HfTi2SiC4 (#156), (0001) in-plane biaxial strain of -0.8% / r2SCAN+D3(BJ)-ATM / lowest optical phonon at the zone centre (negative if imaginary): 70.24 cm⁻¹
chromium hafnium arsenide (CrHfAs2) (#164), (0001) in-plane biaxial strain of +2% / N12 / density of states within about 0.4 eV of the Fermi level: 0.537 states/eV per atom / largest spin moment on one atom: 2.237 μB / energy relative to the unstrained cell: 6.521 meV/atom / mean in-plane stress, positive in tension: 3.085 GPa
ScPOTeSe2 (#1), lattice fixed to that of AlPOTeSe2 / DFT (PBEsol) / lowest optical phonon at the zone centre (negative if imaginary): 43.79 cm⁻¹
Heusler FeCo2Ge (#225), +0.8% strain applied along the [111] axis / DFT (PBEsol) (remark: without LO-TO splitting) / highest zone-center phonon: 254 cm-1
Rb2Li2SeTe (#99) / r2SCAN meta-GGA / electron effective mass: 0.28 m_e
cesium zinc phosphide (CsZnP) (#194) / LAK / electron effective mass: 0.39 m_e
sodium thallium aluminum fluoride (NaTl2AlF6) (#225) / DFT (PBEsol) / bulk modulus: 52 GPa
Ir2ZnGe (P4/mmm) / HSE06 hybrid DFT / volume: 13.8 Å³/atom